DFT results

formula	symmetry	theory	remark	electron effective mass [mₑ]	measured
Nb₂O₅	Pbam, orthorhombic	BLYP	doubtful	1.01	Nb2O5 (α): electron mass = 4 m_e (oxygen-deficient, n-type, Seebeck effect)